Simulation summary

Q: What does scalar-relativistic Hartree-Fock give for an isolated neutral K–La atom pair (pair energy minus the sum of the isolated-atom energies, lowest state found) (remark: not checked against measurements)?
A: The interaction potential at an internuclear distance of 0.25 Å is 10909.7 eV, the interaction potential at an internuclear distance of 0.3 Å is 7034.7 eV, the interaction potential at an internuclear distance of 0.35 Å is 4749.5 eV, the interaction potential at an internuclear distance of 0.4 Å is 3349.4 eV, the interaction potential at an internuclear distance of 0.45 Å is 2446.8 eV and the interaction potential at an internuclear distance of 0.5 Å is 1824.6 eV.

Q: What does scalar-relativistic ωB97M-V give for an isolated neutral P–Lu atom pair (pair energy minus the sum of the isolated-atom energies, lowest state found) (remark: not checked against measurements)?
A: The interaction potential at an internuclear distance of 1.2 Å is 48.28 eV, the interaction potential at an internuclear distance of 1.3 Å is 30.81 eV, the interaction potential at an internuclear distance of 1.4 Å is 19.76 eV, the interaction potential at an internuclear distance of 1.5 Å is 12.55 eV, the interaction potential at an internuclear distance of 1.6 Å is 7.493 eV and the interaction potential at an internuclear distance of 1.8 Å is 1.228 eV.